Calculated properties

With PBE, we obtain for Zn$_{4}$Mg$_{3}$S$_{2}$Se$_{5}$ (R3m) an average volume per atom of 23.9 Å3/atom.